Simulation summary

Cd5MgS4Te2 in Pmm2; r²SCAN+D3(BJ)-ATM; hole effective mass (harmonic mean over directions): 0.360 m₀
Cu2CoBr4 in I-42m, no. 121; PBEsol+U; hole effective mass (harmonic mean over directions): 0.906 m₀; highest spin magnetic moment among all atomic sites: 2.570 μB
CdZn4S3Se2 in R3m, no. 160; DFT-LDA; hole effective mass (harmonic mean over directions): 0.312 m₀
Li2RbPSe4 in I-42m, no. 121; TASK; hole effective mass (harmonic mean over directions): 1.938 m₀
MgBi4O8 in P-1, no. 2; r²SCAN+D3(BJ)-ATM; hole effective mass (harmonic mean over directions): 1.231 m₀
CsKBe2Br6 in Cm, no. 8; r2SCAN meta-GGA; hole effective mass (harmonic mean over directions): 2.003 m₀; maximum phonon frequency at Γ (simulation cell): 541.1 1/cm; energy of mixing ΔE_mix (reference states: CsBeBr3 and KBeBr3, both in space group Cmc21): 2.099 meV per atom
Cs2Cd2SnTe4 in C2/m, no. 12; GGA-PBEsol; hole effective mass (harmonic mean over directions): 0.786 m₀; Hill-averaged shear modulus GH: 12.26 GPa; Young's modulus E in the Hill approximation: 30.86 GPa; isotropic Poisson ratio (VRH): 0.259; aggregate compressional wave velocity VP: 2.591 km/s
Zn2Hf2SO5 in P1, no. 1; r2SCAN meta-GGA; hole effective mass (harmonic mean over directions): 1.403 m₀; maximum phonon frequency at Γ (simulation cell): 723.6 1/cm; energy of mixing ΔE_mix (reference states: ZnHfO3 and ZnHfS3, both in space group R3c): 39.58 meV per atom
Ba4PTe2I in I4/mmm; GGA-PBEsol; hole effective mass (harmonic mean over directions): 0.538 m₀; Hill-averaged shear modulus GH: 16.57 GPa; Young's modulus E in the Hill approximation: 42.09 GPa; C11: 76.32 GPa; C12: 8.91 GPa
Ba4SSe3 in P4/mmm, no. 123; GLLB-SC; hole effective mass (harmonic mean over directions): 0.611 m₀
PbBiO2F in P2_1/m, no. 11; EV93 (remark: doubtful); hole effective mass (harmonic mean over directions): 2.117 m₀
RbAu3Te2 in P-3m1; WC (remark: doubtful: it relaxed to a cell whose proportions differ from the given one's by over 8%); hole effective mass (harmonic mean over directions): 0.423 m₀; Hill-averaged shear modulus GH: 10.24 GPa; Young's modulus E in the Hill approximation: 26.21 GPa; C11: 40.67 GPa; C12: 21.71 GPa